DFT results

β-Si3N4(0001) with 6.0 NH2 and 6.0 NH per nm², surface N atom (bonded to 3 H and Si; donating an H bond to N, donating 2 H bonds to O; level with the adsorbate-free surface's top heavy atom) beside reacted trifluoroacetylacetone (enol) (split into C5H4F3O2 (with no bond to the surface) and H (on N)), coverage 0.67 per nm² / HSE06 ΔSCF on r²SCAN+rVV10 geometries (remark: its lab check passed, but had no case like this; other products may be lower) / N 1s binding energy (referenced to the vacuum level of the adsorbate-free surface, calibrated to one measured line): 404.07 eV / ΔE_B(N 1s) relative to the substrate line: 3.63 eV